DFT results

- rhombohedral YOF (0001) on a cubic BAs (110) substrate: r2SCAN+rVV10 work of separation 0.657 J/m^2, shortest interatomic distance across the interface 1.46 Å, interface dipole potential step ΔV -1.60 eV